* hafnium vanadium cobalt silicide (HfVCoSi2) [#119]: GGA-PBEsol density 7.584 g/cm3, mean NN distance 2.465 Å, a 3.574 Å, unit cell dimension c 11.81 Å, average of the 8 shortest interatomic distances from the V site 2.766 Å
* iridium lithium mercury germanide (Ir8Li3HgGe4) [#139]: optB88-vdW (remark: doubtful: it includes the strain energy of another functional's geometry) formation energy 0.0 eV per atom
* β-aluminium titanate: HSE atomic volume 10 Å^3/atom
* CaIrO3-type magnesium metasilicate, uniaxial strain ε = +1.2% along [100]: r2SCAN+D3(BJ) (remark: doubtful) hole effective mass (harmonic mean over directions) 1.182 m₀
* ferroelectric perovskite cadmium titanium oxide [#33], (010)-plane biaxial strain: -2.25%, cell clamped out of plane: PET-OMat-S (machine-learned potential) ΔE vs. the undeformed cell 12.08 meV atom⁻¹, ⟨σ∥⟩ (tension positive) -7.561 GPa
* Mn3Co5Ni2 intermetallic [#156]: PET-OMat-S (machine-learned potential) atomic volume 11 Å^3/atom
* Ti2Rh4Ni2B [I4/mmm], +2% uniaxial strain along [110]: GGA-PBEsol atomic volume 13 Å^3/atom
* zirconium titanium molybdenum nitride (ZrTiMoN3) [#107]: MACE-MPA-0 (machine-learned potential) formation energy -1.2 eV per atom
* AgPtAu6 intermetallic [#139], (110) plane strained biaxially by +1.5%: r²SCAN ε⊥ (normal to the (110) plane) -2.253 %
* BaSr2AlO4F [#140], (110) plane strained biaxially by -0.8%: DD-PBE0 calculated band-gap energy 7.4 eV
* barium tantalum cobalt oxide (BaTaCoO6) [#149], parallel spin configuration: N12 atomic volume 14 Å^3/atom
* La3In3Se2S4 [#1], cell parameters taken from Y3In3Se2S4: GW (G0W0 from r2SCAN) calculated band-gap energy 1.3 eV
* MnFeSn intermetallic [#62], (001) plane strained biaxially by -1.2%: GGA-PBEsol atomic volume 14 Å^3/atom
* Ti3Pd5 intermetallic [#123]: r²SCAN a 3.275 Å, unit cell dimension c 11.45 Å, density 9.135 g/cm3, mean NN distance 2.659 Å, distance from titanium to the closest atom in its first coordination shell 2.608 Å, maximum distance from Ti to its first-shell neighbors 3.275 Å; vs experimental value: a = 3.263, c = 11.436 Å (tetragonal tP8)
* platinum nickel boride (PtNi7B4) [#35]: HSE DOS near EF (about ±0.4 eV) 0.373 states/eV per atom
* Ag4Mg5Ga intermetallic [#123]: vdW-DF-cx DOS near EF (about ±0.2 eV) 0.306 states/eV per atom
* Ba5Hg intermetallic [#12]: GGA-PBEsol lowest optical-branch frequency at the BZ center (negative for an imaginary mode) 35.61 cm-1
* ordered In0.75Ga0.25P0.75As0.25 [#38]: BEEF-vdW formation energy -0.2 eV per atom
* sodium chromium nickel oxide (Na4Cr3NiO8) [#10]: PBE+U magnetization M 0.6 μ_B/atom
* MgNa2SnSe4 [I-4], on the lattice of MgAg2SnSe4: r²SCAN (remark: doubtful) hole effective mass (harmonic mean over directions) 0.719 m₀
* Rh8Co intermetallic [#139], external pressure of 2 GPa: GGA-PBEsol magnetization M 0.2 μ_B/atom
* Zr4HfTaMo2C8 [C2/m]: r²SCAN a 11.19 Å, b lattice parameter 6.455 Å, unit cell dimension c 6.471 Å, density 8.802 g/cm3, mean NN distance 2.260 Å, interaxial angle β in the conventional cell 125.2 °
* Ba2NiI [P21/m]: PET-OMat-S (machine-learned potential) lowest optical-branch frequency at the BZ center (negative for an imaginary mode) 18.70 cm-1
* Sc2HfPd intermetallic [#123]: r²SCAN elastic tensor component C13 73.02 GPa, elastic tensor component C33 112.0 GPa, elastic tensor component C44 51.16 GPa, Poisson's ratio νH in the Hill approximation 0.306, longitudinal sound velocity vl (polycrystalline) 4.425 km/s, isotropic aggregate VS 2.339 km/s